| Compound | System | Method | Remark | IE (higher-E<sub>vac</sub> face) [eV] | Ionization energy of the surface with the lower vacuum level [eV] | Electron affinity of the surface with the higher vacuum level [eV] | Lower-vacuum-level-side electron affinity [eV] | Computed band gap (counting any surface states) [eV] |
|---|---|---|---|---|---|---|---|---|
| a free-standing (010) film of 5 cation layers cut from polar orthorhombic (Pca21) ZrO2 | polar axis c, bare | r2SCAN+rVV10 | not checked against measurements; it may have no barrier to the lower form; only metastable; the k-mesh can miss a band edge | 7.28 | 7.22 | 3.59 | 3.53 | 3.7 |